First-principles data

r2SCAN on r2SCAN+rVV10 geometries run on surface-hydroxylated bixbyite-structured Y₂O₃(111) bearing 3.1 bridge-bonded OH per nm², Cl atom (in Cl3Ti; bonded to Ti) of the adsorbed product of the step O-H* + TiCl4 → O-TiCl3* + HCl, 0.52 nm⁻² coverage (remark: the product may have lower forms) finished: ground-state q_Bader(Cl) = -0.67 e, final-state partial charge on Cl from Bader analysis, including the charge of the core hole = 0.06 e, adsorbate Bader electron gain in the core-hole state (overstates charge transfer) = 0.29
r2SCAN meta-GGA run on substitutional zirconium on an ruthenium site in a-Ru₈₀P₂₀, site average (remark: a learned potential made the glass) finished: Bader partial charge of zirconium = 1.63 e, Zr Bader volume = 11.9 Å^3, Zr magnetic moment = 0 Bohr magnetons, minimum interatomic distance to Zr = 2.64 Å